* Ba2Pd2Sn in Fdd2, 119Sn Mössbauer spectrum: r2SCAN isomer shift against CaSnO3 or SnO2 (Sn) 1.71 mm/s, quadrupole splitting (Sn) 0.45 mm/s, field gradient Vzz (Sn) -5.39 ×10²¹ V/m², field gradient's asymmetry (Sn) 0.23
* Br7 Cs2 Rb1 Sn2 in No. 139, tin-119 Mössbauer spectra: r2SCAN+rVV10 isomer shift against CaSnO3 or SnO2 (Sn) 4.06 mm/s, quadrupole splitting (Sn) 0.03 mm/s, field gradient Vzz (Sn) -0.41 ×10²¹ V/m², field gradient's asymmetry (Sn) 0.00
* Ir1 O6 Sn1 Sr2 in No. 14, tin-119 Mössbauer spectra: r2SCAN isomer shift against CaSnO3 or SnO2 (Sn) 0.14 mm/s, quadrupole splitting (Sn) 0.35 mm/s, field gradient Vzz (Sn) -4.15 ×10²¹ V/m², field gradient's asymmetry (Sn) 0.30
* Bi3 Se6 Sn1 in No. 11, tin-119 Mössbauer spectra: r2SCAN+rVV10 isomer shift against CaSnO3 or SnO2 (Sn) 2.68 mm/s, quadrupole splitting (Sn) -0.18 mm/s, field gradient Vzz (Sn) 2.06 ×10²¹ V/m², field gradient's asymmetry (Sn) 0.66